Simulation summary

Crystal & Space group & Case & Method & Result \\
\hline
Rb3La3NpO8 & R-3m & - & r²SCAN & conduction-band effective mass 3.90 m0 \\
Rb4PbGe3Br12 & Im-3m & - & r2SCAN+rVV10 & Ge quadrupolar asymmetry parameter ηQ 0.00; modulus of the germanium nuclear quadrupole coupling e²Qq/h 9.33 MHz; highest NQR transition frequency for Ge 1.55 MHz \\
Ti5Pd9P7 & Amm2 & - & r²SCAN & distance between the nearest palladium and phosphorus atoms 2.35 angstrom; distance between the nearest titanium and phosphorus atoms 2.51 angstrom \\
Ti5Ge2Bi & I4/mcm & - & r²SCAN & CIELAB lightness 74; CIE 1976 a* coordinate 1; yellowness (b*) 3; colour coordinate C* (CIELAB) 3 \\
Mo2P4O15 & P2_1/c & - & r2SCAN+U & energy above the ground-state hull 0.0 meV per atom; crystallographic density Dx 3.13 g cm⁻³ \\
Ag3PSe4 & Pmn2_1 & - & HSE & calculated smallest direct band-gap energy Eg,dir 1.54 eV; calculated SOC-corrected band gap 1.40 eV \\
La2Fe4Sb5 & Cm & Sb-121 Mossbauer data & r²SCAN & mean isomer shift δ with respect to InSb 0.51 mm/s \\
C15H15F3O & P2_1 & - & r2SCAN+rVV10 & VB1–VB2 splitting 0.00 eV \\
La2CoZnN & P4/mmm & - & r²SCAN & La 5d orbital occupancy per atom 2.3; centroid of the occupied La 5d PDOS (EF = 0) -1.98 eV; La 4f orbital occupancy per atom 0.2; centroid of the occupied La 4f PDOS (EF = 0) -1.59 eV; Co 3d orbital occupancy per atom 7.5; centroid of the occupied Co 3d PDOS (EF = 0) -2.35 eV \\
Ti2Au8Al & Immm & - & r²SCAN & λ at the reflectance dip 570 nm; reflectivity at the dip 50 % \\
CeIrGeH & P-6m2 & - & r²SCAN & cell volume per atom 16 Å^3/atom \\
HfRhCuZn & I-4m2 & - & r²SCAN & Zn 3d orbital occupancy per atom 9.9; centroid of the occupied Zn 3d PDOS (EF = 0) -7.68 eV \\